Simulation summary

Pt$_2$TaS$_4$Te$_2$ [C2/m], (001) plane strained biaxially by +4.5%; r2SCAN; longest center-to-vertex distance in the S coordination polyhedron 2.486 Å; out-of-plane strain normal to (001) -4.293 %
CsNaZnS2 [C2/c], -3% uniaxial strain along [100]; HSE06; longest center-to-vertex distance in the S coordination polyhedron 2.414 Å; mean ε$_{trans}$ 1.173 %